Simulation summary

Al₂Zn₃Te₆ (R3, no. 146) by GAM -> hole mass (harmonic mean over directions) 0.639 m_e
AsSeCl (C2/m), sheet, 1 layer by r2SCAN+D3(BJ) -> hole mass (harmonic mean over directions) 0.771 m_e